compound	space group	case	theory	result
Nb3Al5	Pmmm	Ga substituting for Al (site 1 of 4), 1 in 20	PBEsol	unit-cell edge length a 3.825 angstrom; lattice parameter b 4.041 angstrom; unit cell dimension c 8.290 angstrom; average of the 12 shortest interatomic distances from the doping site 2.859 angstrom; relative change in mean atomic volume -0.141 %
ScTaPd₂Sn₂ intermetallic	R3m	-	PBE	unit-cell edge length a 4.450 angstrom; unit cell dimension c 21.92 angstrom; calculated density 8.957 g/cm3; average distance from each atom to its closest neighbor 2.688 angstrom; smallest interatomic separation 2.648 angstrom